First-principles data

Crystal	Case	Method	Lowest Wiberg bond index (WBI) among the Zn–carboxyl O bonds	Highest Zn–O(carboxyl) Wiberg bond order	Wiberg bond order between zinc and the ligand's amine nitrogen
aqueous species Zn(C10H12N2O8)²⁻	distorted octahedral, singlet, ligand bound by 2 amine N and 4 carboxyl O; ligand, in any protonation state: ethylenediaminetetraacetate	ωB97M-V/SMD//B3LYP-D4 with no outer waters	0.11	0.13	0.09